Calculated properties

Q: What does harmonic transition-state theory on r²SCAN+rVV10//rev-vdW-DF2 give for surface decomposition of SiCHCH2* to CH2CH* + Si* on the Al termination of θ-CuAl2(001) (remark: the same calculation in rev-vdW-DF2 missed its lab check on barriers; the surface itself rearranges)?
A: The log10 of the forward rate constant in s⁻¹ (200 °C) is 7.7, the log10 of the forward rate constant in s⁻¹ (300 °C) is 8.7, the log10 of the forward rate constant in s⁻¹ (400 °C) is 9.4 and the log10 of the backward rate constant in s⁻¹ (300 °C, per site at unit coverages) is -0.2.